A neutral Ta vacancy (V$_{Ta}$) in ordered Ta$_{0.25}$Nb$_{0.75}$C (P$\bar{6}$m2) (supercell size: 32 atoms, reference: pure elements) was studied in MACE-MPA-0 (machine-learned potential), where its E$_{form}$ equals 4.5 eV. Within PET-OMat-S (machine-learned potential), a neutral N interstitial in Ni (Fm-3m) (27-atom cell, from the pure elements) is found to have an E$_{form}$ of 0.6 eV. Within MACE-MPA-0 (machine-learned potential), a neutral Al vacancy (V$_{Al}$) in LiAlS$_2$ (P3m1) (supercell size: 36 atoms, reference: pure elements) is found to have an E$_{form}$ of 2.8 eV. A neutral S vacancy (V$_{S}$) (site 1 of 2) in WSeS (P$\bar{3}$m1) (supercell size: 36 atoms, reference: pure elements) was studied in rev-vdW-DF2 (remark: doubtful: it includes the strain energy of another functional's geometry), where its E$_{form}$ equals 3.6 eV. A neutral Al vacancy (V$_{Al}$) in w-AlN (N-rich case, periodic cell with 36 atoms) was studied in DFT-PBEsol, where its E$_{form}$ equals 6.6 eV. Within MACE-MPA-0 (machine-learned potential), a neutral W vacancy (V$_{W}$) (site 2 of 2) in NbW$_2$MoSe$_8$ (Pmm2) (supercell size: 24 atoms, reference: pure elements) (remark: doubtful: it includes the strain energy of another functional's geometry) is found to have an E$_{form}$ of 2.8 eV. A neutral interstitial Cu atom (Cu$_{i}$) in ordered Ge$_{0.3}$Si$_{0.7}$ (R3m) (Si-rich case, periodic cell with 30 atoms) was studied in DFT-PBE, where its E$_{form}$ equals 1.5 eV. A neutral Au interstitial (Au$_{i}$) in KAuS (Cmcm) (supercell size: 24 atoms, reference: pure elements) was studied in DFT-r2SCAN, where its E$_{form}$ equals 2.5 eV. A neutral O vacancy (V$_{O}$) (5-fold site) in Ba$_3$Mn$_2$O$_8$ (R$\bar{3}$m) (supercell size: 26 atoms, reference: pure elements) was studied in DFT-r2SCAN, where its E$_{form}$ equals 3.7 eV. Within DFT-PBE, a neutral Te vacancy (next to 3 Ag and 1 In) in AgInTe2 (R3m) (28-atom cell, from the pure elements) is found to have an E$_{form}$ of 0.9 eV. A neutral Ti vacancy (site 1 of 2) in ZrTi3Si8 (Amm2) (36-atom cell, from the pure elements) was studied in DFT-r2SCAN (remark: doubtful: it includes the strain energy of another functional's geometry), where its E$_{form}$ equals 3.1 eV. Within r²SCAN+D3(BJ)-ATM, a neutral Al vacancy (6-fold site) in theta-Al2O3 (C2/m) (30-atom cell, Al-rich) (remark: doubtful: it includes the strain energy of another functional's geometry) is found to have an E$_{form}$ of 13.4 eV. Within DFT-PBE, a neutral interstitial Cu atom (Cu$_{i}$) in ordered Si$_{0.5}$Ge$_{0.5}$ (I$\bar{4}$m2) (Si-rich case, periodic cell with 30 atoms) is found to have an E$_{form}$ of 1.6 eV. A neutral vacancy (V$_{As}$) in alpha-As (supercell size: 32 atoms, reference: pure elements) was studied in DFT-r2SCAN (remark: doubtful: it includes the strain energy of another functional's geometry), where its E$_{form}$ equals 1.4 eV. Within PBE+D3(BJ), a neutral N interstitial (N$_{i}$) in alpha-GaN (N-rich case, periodic cell with 36 atoms) (remark: doubtful: it includes the strain energy of another functional's geometry) is found to have an E$_{form}$ of 4.3 eV. A neutral Si vacancy (site 2 of 5) in 15R-SiC (R3m) (70-atom cell, Si-rich) was studied in SevenNet-l3i5 (machine-learned potential), where its E$_{form}$ equals 6.3 eV.